Calculated properties

| crystal | symmetry | functional | calculated energy gap [eV] |
|---|---|---|---|
| triclinic RbSnInF₆ | P1 | RS-DDH | 6.95 |